Computed values

## Si–Co–Si-terminated CoSi2(111) dosed from the pristine state to 8.2 adsorbed I per nm², reaction HI(g) → I(surface) + 1/2 H2(g), lateral cell area of 1.10 nm²
RPBE//r²SCAN+rVV10 results
remark: not checked against measurements
coverage-averaged reaction energy, 0 → this coverage: -0.52 eV